DFT results

With vdW-DF2, we obtain for Al$_{4}$RuFeTi$_{2}$ (space group P$\bar{4}$m2) an energy of mixing from TiRuAl2 and TiFeAl2 in the F-43m structure of 2.556 meV/atom.